Calculated properties

When HgZnC4N4S4 [I-4, no. 82] is calculated with r²SCAN, the minimum optical phonon frequency ω_min at the Γ point (imaginary modes negative) is 31.47 cm⁻¹, the direction-averaged optical dielectric constant is 3.377, the direction-averaged n(0) is 1.838 and the ne − no is -0.183.
We ran PBEsol on MgAgSe2O6 [C2/m, no. 12] (-1.2% [100] uniaxial strain) and found that its minimum optical phonon frequency ω_min at the Γ point (imaginary modes negative) is 98.70 cm⁻¹.
When V4ReMo3 [Fmmm, no. 69] is calculated with PBEsol, the minimum optical phonon frequency ω_min at the Γ point (imaginary modes negative) is 158.7 cm⁻¹.
When Zn7S3Te4 [Imm2, no. 44] is calculated with PET-OMat-S (machine-learned potential), the minimum optical phonon frequency ω_min at the Γ point (imaginary modes negative) is 36.13 cm⁻¹.
We ran PET-MAD-S 1.6 (machine-learned potential) on Na4ZnAs2 [R-3m, no. 166] (-0.8% (0001) biaxial strain) and found that its minimum optical phonon frequency ω_min at the Γ point (imaginary modes negative) is 35.92 cm⁻¹.
We ran PET-MAD-S 1.6 (machine-learned potential) on scheelite ScVO4 and found that its minimum optical phonon frequency ω_min at the Γ point (imaginary modes negative) is 182.5 cm⁻¹.
When InAlSe3 [C2/m, no. 12] (pressurized to 6 GPa) is calculated with SevenNet-l3i5+D3(BJ) (machine-learned potential) (remark: doubtful: it relaxed to a cell whose proportions differ from the given one's by over 8%), the minimum optical phonon frequency ω_min at the Γ point (imaginary modes negative) is 26.33 cm⁻¹.
When MgCdZn2O4 [I-4m2, no. 119] is calculated with MACE-MPA-0 (machine-learned potential), the minimum optical phonon frequency ω_min at the Γ point (imaginary modes negative) is 99.34 cm⁻¹.
We ran PBEsol on CaLiLuIn [F-43m, no. 216] and found that its minimum optical phonon frequency ω_min at the Γ point (imaginary modes negative) is 99.84 cm⁻¹.
When InB3P2As2 [Amm2, no. 38] is calculated with HSE12s, the minimum optical phonon frequency ω_min at the Γ point (imaginary modes negative) is 60.67 cm⁻¹.
We ran HSE06 on Sc2PbHfO6 [R3, no. 146] and found that its minimum optical phonon frequency ω_min at the Γ point (imaginary modes negative) is 78.62 cm⁻¹.
We ran MACE-MPA-0 (machine-learned potential) on MgAl2TiO6 [R3, no. 146] and found that its minimum optical phonon frequency ω_min at the Γ point (imaginary modes negative) is 223.4 cm⁻¹.